{"compound": "Al2SbAs", "space_group": "Pmn21", "method": "LDA", "directional harmonic mean hole mass ⟨1/mh*⟩⁻¹ [mₑ]": 0.328}
{"compound": "YAlO₃", "space_group": "R3̄c", "method": "r²SCAN", "directional harmonic mean hole mass ⟨1/mh*⟩⁻¹ [mₑ]": 0.964}
{"compound": "cubic LaAlO3", "space_group": "Pm-3m", "system": "+1.5% biaxial strain in the (111) plane", "method": "PBEsol", "directional harmonic mean hole mass ⟨1/mh*⟩⁻¹ [mₑ]": 0.919, "E_strain [meV/atom]": 6.946, "mean in-plane stress (negative in compression) [GPa]": 6.684}
{"compound": "BaSrF₂Cl₂", "space_group": "Imma", "method": "PBE", "directional harmonic mean hole mass ⟨1/mh*⟩⁻¹ [mₑ]": 1.537}
{"compound": "BaTiO₂S", "space_group": "Pm", "system": "uniaxial strain ∥ [010]: -2.4%", "method": "PBEsol", "directional harmonic mean hole mass ⟨1/mh*⟩⁻¹ [mₑ]": 0.669}
{"compound": "HfZrO₄", "space_group": "Cmmm", "method": "LDA", "directional harmonic mean hole mass ⟨1/mh*⟩⁻¹ [mₑ]": 1.915}
{"compound": "CdCl2", "space_group": "Ibam", "method": "PBEsol", "directional harmonic mean hole mass ⟨1/mh*⟩⁻¹ [mₑ]": 1.132}
{"compound": "Mg₂ZnSTe₂", "space_group": "P3m1", "method": "PBE", "directional harmonic mean hole mass ⟨1/mh*⟩⁻¹ [mₑ]": 0.366, "shear modulus (VRH average) [GPa]": 13.27, "Young's modulus (Voigt–Reuss–Hill average) [GPa]": 35.78, "elastic constant C11 [GPa]": 55.47, "elastic constant C12 [GPa]": 29.60}
{"compound": "GeSi₃", "space_group": "P3m1", "system": "1 GPa", "method": "GFN1-xTB (tight binding)", "directional harmonic mean hole mass ⟨1/mh*⟩⁻¹ [mₑ]": 0.321}
{"compound": "4H-SiC", "space_group": "P63mc", "system": "+2% biaxial strain in the (11-20) plane", "observed": "unstrained SiC (4H, P63mc): hole mass = 1 m_e (density-of-states)", "method": "GFN1-xTB (tight binding)", "directional harmonic mean hole mass ⟨1/mh*⟩⁻¹ [mₑ]": 0.985, "E_strain [meV/atom]": 12.48, "mean in-plane stress (negative in compression) [GPa]": 8.659}
{"compound": "Sr2CaTeO6", "space_group": "C2/m", "method": "PBEsol", "remark": "doubtful", "directional harmonic mean hole mass ⟨1/mh*⟩⁻¹ [mₑ]": 1.944}
{"compound": "ZnSnO₂", "space_group": "P4mm", "method": "LDA", "directional harmonic mean hole mass ⟨1/mh*⟩⁻¹ [mₑ]": 0.617}
{"compound": "orthorhombic LaScO3", "space_group": "Pnma", "method": "PBE", "remark": "doubtful", "directional harmonic mean hole mass ⟨1/mh*⟩⁻¹ [mₑ]": 1.041}
{"compound": "InSe", "system": "two-dimensional structure, +4% uniaxial strain along the shortest lattice vector, other dimensions fixed", "method": "rSCAN", "directional harmonic mean hole mass ⟨1/mh*⟩⁻¹ [mₑ]": 0.638}
{"compound": "Ba₃Ti₂SnO₉", "space_group": "P4/mmm", "system": "8 GPa", "method": "PBEsol", "remark": "doubtful", "directional harmonic mean hole mass ⟨1/mh*⟩⁻¹ [mₑ]": 1.325}
{"compound": "WMo₃Se₈", "space_group": "Pmm2", "system": "biaxially strained by +0.75% in the (010) plane", "method": "optB88-vdW", "directional harmonic mean hole mass ⟨1/mh*⟩⁻¹ [mₑ]": 0.924, "E_strain [meV/atom]": 1.529, "mean in-plane stress (negative in compression) [GPa]": 1.506}